First-principles data

Within PBEsol, randomly placed interstitial H atoms in Al3Sc (space group Pm-3m) (5.8 per 100 lattice sites, begun on the site that a learned potential chose) (remark: the interstitials may not be on their most stable site) is found to have a ΔE/interstitial, DFT-search starting site minus original starting site of -0.04 eV.